DFT results

Within r²SCAN+rVV10, SiH2Cl2 on fluorinated monoclinic ZrO2(-111) with 18.0 F/nm² (intact molecule, surface coverage 0.75 nm^-2) (remark: the surface is metastable, as it has a lower form) is found to have a surface preparation energy (distortion to the adsorption geometry) of 0.03 eV, an energy cost of distorting the adsorbate from its free geometry to its adsorbed geometry of 0.01 eV, an interaction energy of adsorbate and substrate frozen in their adsorbed geometries of -0.49 eV, an E_ads,nl (nonlocal dispersion part of the adsorption energy) of -0.29 eV, a change in zero-point vibrational energy on adsorption of 0.02 eV and a maximum adsorbate vibrational wavenumber (harmonic approximation) of 2297 cm⁻¹. Within r²SCAN+rVV10, HNMe2 adsorbed on chlorinated rutile TiO2(110), with 2.6 terminal Cl and 2.6 bridging Cl per nm² (intact molecule, surface coverage 0.87 nm^-2) is found to have a surface preparation energy (distortion to the adsorption geometry) of 0.51 eV, an energy cost of distorting the adsorbate from its free geometry to its adsorbed geometry of 0.09 eV, an interaction energy of adsorbate and substrate frozen in their adsorbed geometries of -2.23 eV and an E_ads,nl (nonlocal dispersion part of the adsorption energy) of -0.42 eV. atomic Cl adsorbed on bare Rh(111) (coverage 1.01 per nm²) was studied in r²SCAN+rVV10, where its surface preparation energy (distortion to the adsorption geometry) equals 0.10 eV, its interaction energy of adsorbate and substrate frozen in their adsorbed geometries equals -3.88 eV, its E_ads,nl (nonlocal dispersion part of the adsorption energy) equals -0.20 eV, its change in zero-point vibrational energy on adsorption equals 0.03 eV and its maximum adsorbate vibrational wavenumber (harmonic approximation) equals 266 cm⁻¹. HF adsorbed on bare zinc-blende ZnS(110) (intact molecule, surface coverage 0.82 nm^-2) was studied in r²SCAN+rVV10, where its surface preparation energy (distortion to the adsorption geometry) equals 0.12 eV, its energy cost of distorting the adsorbate from its free geometry to its adsorbed geometry equals 0.04 eV, its interaction energy of adsorbate and substrate frozen in their adsorbed geometries equals -0.80 eV, its E_ads,nl (nonlocal dispersion part of the adsorption energy) equals -0.08 eV, its change in zero-point vibrational energy on adsorption equals 0.06 eV and its maximum adsorbate vibrational wavenumber (harmonic approximation) equals 3257 cm⁻¹. Within r²SCAN+rVV10, SiF2 on unpassivated NiSi(010) in Pnma notation (short axis = b) (intact molecule, surface coverage 0.89 nm^-2) (remark: the thin slab distorts; the surface is metastable, as it has a lower form; at best metastable, as a reacted form is lower in r2SCAN+rVV10) is found to have a surface preparation energy (distortion to the adsorption geometry) of 0.17 eV, an energy cost of distorting the adsorbate from its free geometry to its adsorbed geometry of 0.02 eV, an interaction energy of adsorbate and substrate frozen in their adsorbed geometries of -2.97 eV, an E_ads,nl (nonlocal dispersion part of the adsorption energy) of -0.22 eV, a change in zero-point vibrational energy on adsorption of 0.06 eV and a maximum adsorbate vibrational wavenumber (harmonic approximation) of 893 cm⁻¹. Within r²SCAN+rVV10, benzene adsorbed on dried amorphous SiO2, with strained, exposed Si and 1.4 free OH per nm² (intact molecule, surface coverage 0.69 nm^-2) (remark: one small patch, and a learned potential made the glass; the surface is metastable, as it has a lower form) is found to have a surface preparation energy (distortion to the adsorption geometry) of 0.07 eV, an energy cost of distorting the adsorbate from its free geometry to its adsorbed geometry of 0.00 eV, an interaction energy of adsorbate and substrate frozen in their adsorbed geometries of -0.75 eV and an E_ads,nl (nonlocal dispersion part of the adsorption energy) of -0.37 eV. Within r²SCAN+rVV10, WCl6 adsorbed on a β-Si3N4(0001) surface terminated with 6.0 NH2 nm⁻² and 6.0 NH nm⁻² (intact molecule, surface coverage 0.67 nm^-2) (remark: the gap nearly closes, so it's sensitive to the cell and method) is found to have a surface preparation energy (distortion to the adsorption geometry) of 0.09 eV, an energy cost of distorting the adsorbate from its free geometry to its adsorbed geometry of 0.04 eV, an interaction energy of adsorbate and substrate frozen in their adsorbed geometries of -0.91 eV and an E_ads,nl (nonlocal dispersion part of the adsorption energy) of -0.33 eV. SiCl4 on the hydroxylated (0001) face of alpha-phase Al2O3 bearing 15.3 bridging OH nm⁻² (intact molecule, surface coverage 0.73 nm^-2) was studied in r²SCAN+rVV10, where its surface preparation energy (distortion to the adsorption geometry) equals 0.00 eV, its energy cost of distorting the adsorbate from its free geometry to its adsorbed geometry equals 0.01 eV, its interaction energy of adsorbate and substrate frozen in their adsorbed geometries equals -0.46 eV, its E_ads,nl (nonlocal dispersion part of the adsorption energy) equals -0.30 eV, its change in zero-point vibrational energy on adsorption equals 0.01 eV and its maximum adsorbate vibrational wavenumber (harmonic approximation) equals 615 cm⁻¹.